Computed values

gaseous SnCl4(PMe3)⁻ (doublet, anion of: tetrachloro(trimethylphosphine)tin) was studied in ωB97X-D3(BJ), where its largest chlorine–tin–phosphorus bond angle equals 89 deg.